First-principles data

Q: What does r2SCAN+rVV10 give for tetragonal (P42/nmc) Hf0.25Zr0.75O2 with Gd on 12.5% of the cation sites and compensating vacancies on 3.12% of the O sites (stress-free, one quasi-random Zr21Hf7Gd4O62 cell)?
A: The average bond distance of O to its bonded neighbors is 2.168 Å.